Computed values

Crystal, Space group, Case, Theory, Remark, Static εr
trigonal ordered GaP0.75As0.25, "P3m1, No. 156", (11-20) in-plane biaxial strain of -0.5%, PBEsol, doubtful, 13